Calculated properties

1. Al(Me-amd)I2 on the Al-terminated Ni2Al3(10-11) slab, Me-amd: N,N'-dimethylacetamidinate: rev-vdW-DF2 (remark: an adsorbate has partly split; some starts fell apart, so it may be short-lived) Al–C bond length in the adsorbate 2.54 Å, r(C–C) within the adsorbate 1.52 Å, maximum Al-I bond length within the adsorbate 3.06 Å
2. Al(CH3)2 adsorbed on Al-terminated Al3Ti(110) precovered with 6.4 I per nm², 1.4 nm² cell: rev-vdW-DF2 (remark: an adsorbed state may be short-lived; the layer has a lower arrangement that the search missed) Al–C bond length in the adsorbate 1.96 Å, C–H bond length in the adsorbate 1.10 Å